Calculated properties

Task: estimate the HSE06 + spin-orbit coupling result for holes in AgGaTeSe in Cc.
Answer: thermopower at 900 K for a doping level of 1e+18 cm⁻³ 621 uV/K, thermopower at 900 K for a doping level of 1e+19 cm⁻³ 426 uV/K, thermopower at 900 K for a doping level of 1e+20 cm⁻³ 247 uV/K and thermopower at 900 K for a doping level of 1e+21 cm⁻³ 111 uV/K

Task: estimate the HSE06 + spin-orbit coupling result for conduction electrons in rhombohedral B2 Ca1 O6 Pd1 in R-3.
Answer: thermopower at 900 K for a doping level of 1e+18 cm⁻³ -844 uV/K, thermopower at 900 K for a doping level of 1e+19 cm⁻³ -646 uV/K, thermopower at 900 K for a doping level of 1e+20 cm⁻³ -447 uV/K and thermopower at 900 K for a doping level of 1e+21 cm⁻³ -248 uV/K

Task: estimate the HSE06 + spin-orbit coupling result for conduction electrons in tetragonal Hf1 Pd4 Sb4 Zr2 in I-42m.
Answer: thermopower at 900 K for a doping level of 1e+18 cm⁻³ -348 uV/K, thermopower at 900 K for a doping level of 1e+19 cm⁻³ -437 uV/K, thermopower at 900 K for a doping level of 1e+20 cm⁻³ -270 uV/K and thermopower at 900 K for a doping level of 1e+21 cm⁻³ -126 uV/K

Task: estimate the r2SCAN + spin-orbit coupling result for conduction electrons in triclinic Ag2 Ba1 S3 Se1 Si1 in P1.
Answer: thermopower at 900 K for a doping level of 1e+18 cm⁻³ -494 uV/K, thermopower at 900 K for a doping level of 1e+19 cm⁻³ -301 uV/K and thermopower at 900 K for a doping level of 1e+20 cm⁻³ -143 uV/K

Q: What does r2SCAN + spin-orbit coupling give for hole carriers in monoclinic Al3 Ga1 N4 in Cm?
A: The thermopower at 900 K for a doping level of 1e+18 cm⁻³ is 794 uV/K, the thermopower at 900 K for a doping level of 1e+19 cm⁻³ is 596 uV/K, the thermopower at 900 K for a doping level of 1e+20 cm⁻³ is 401 uV/K and the thermopower at 900 K for a doping level of 1e+21 cm⁻³ is 220 uV/K.

Task: estimate the r2SCAN + spin-orbit coupling result for hole carriers in cubic Bi2 Pd3 S2 in I213 (remark: The undoped crystal's own electrons and holes change the coefficient by 10 μV/K or more up to 10²¹ per cm³ at 300 K, up to 10²¹ at 600 K and up to 10²¹ at 900 K, and the second set's often at heavier doping and lower temperature too. Those values, of which some even have their sign reversed, hang on the overlap, and on giving electrons and holes the same relaxation time. r2SCAN can close a real gap).
Answer: thermopower at 900 K for a doping level of 1e+18 cm⁻³ -5 uV/K, thermopower at 900 K for a doping level of 1e+19 cm⁻³ -5 uV/K, thermopower at 900 K for a doping level of 1e+20 cm⁻³ -4 uV/K and thermopower at 900 K for a doping level of 1e+21 cm⁻³ -2 uV/K

Q: What does HSE06 + spin-orbit coupling give for conduction electrons in tetragonal Al1 B1 S4 Zn1 in I-4?
A: The thermopower at 900 K for a doping level of 1e+18 cm⁻³ is -627 uV/K, the thermopower at 900 K for a doping level of 1e+19 cm⁻³ is -431 uV/K, the thermopower at 900 K for a doping level of 1e+20 cm⁻³ is -253 uV/K and the thermopower at 900 K for a doping level of 1e+21 cm⁻³ is -117 uV/K.

Q: What does HSE06 + spin-orbit coupling give for holes in InAlSe2 in C2/c?
A: The thermopower at 900 K for a doping level of 1e+18 cm⁻³ is 88 uV/K, the thermopower at 900 K for a doping level of 1e+19 cm⁻³ is 376 uV/K, the thermopower at 900 K for a doping level of 1e+20 cm⁻³ is 214 uV/K and the thermopower at 900 K for a doping level of 1e+21 cm⁻³ is 83 uV/K.

Task: estimate the r2SCAN + spin-orbit coupling result for conduction electrons in orthorhombic lanthanum indate in Pnma.
Answer: thermopower at 900 K for a doping level of 1e+18 cm⁻³ -542 uV/K, thermopower at 900 K for a doping level of 1e+19 cm⁻³ -346 uV/K and thermopower at 900 K for a doping level of 1e+20 cm⁻³ -162 uV/K

Q: What does HSE06 + spin-orbit coupling give for conduction electrons in spinel ZIS?
A: The thermopower at 900 K for a doping level of 1e+18 cm⁻³ is -458 uV/K, the thermopower at 900 K for a doping level of 1e+19 cm⁻³ is -276 uV/K and the thermopower at 900 K for a doping level of 1e+20 cm⁻³ is -169 uV/K.

Task: estimate the HSE06 + spin-orbit coupling result for conduction electrons in pyrite-type silicon diarsenide.
Answer: thermopower at 900 K for a doping level of 1e+18 cm⁻³ 12 uV/K, thermopower at 900 K for a doping level of 1e+19 cm⁻³ 12 uV/K, thermopower at 900 K for a doping level of 1e+20 cm⁻³ 12 uV/K and thermopower at 900 K for a doping level of 1e+21 cm⁻³ -2 uV/K

Task: estimate the r2SCAN + spin-orbit coupling result for hole carriers in trigonal Ag2 Ba1 Se2 in P-3m1 (remark: The undoped crystal's own electrons and holes change the coefficient by 10 μV/K or more up to 10¹⁸ per cm³ at 900 K, and the second set's often at heavier doping and lower temperature too. Those values hang on the gap, and on giving electrons and holes the same relaxation time. r2SCAN usually makes a gap too narrow. HSE06 gives these bands a gap of 1.50 eV).
Answer: thermopower at 900 K for a doping level of 1e+18 cm⁻³ 682 uV/K, thermopower at 900 K for a doping level of 1e+19 cm⁻³ 500 uV/K, thermopower at 900 K for a doping level of 1e+20 cm⁻³ 313 uV/K and thermopower at 900 K for a doping level of 1e+21 cm⁻³ 160 uV/K